Simulation summary

[HSE] AgGaTe2 [I-42d], -1.5% biaxial strain in the (110) plane (remark: without LO-TO splitting): top optical phonon = 210 cm-1
[PET-OMAD-S (machine-learned potential)] KMg4SbBi2 [P4/mmm, tetragonal], +2.4% uniaxial strain along [001], other dimensions held: lowest optical phonon at the zone centre (negative if imaginary) = 41.73 cm⁻¹
[GGA-PBEsol] ordered In0.25Al0.75Sb0.25As0.75 [Pm, monoclinic] (remark: without LO-TO splitting): top optical phonon = 349 cm-1
[r²SCAN] BaAl2Te4 [P4/nbm, tetragonal]: computed band gap = 2.03 eV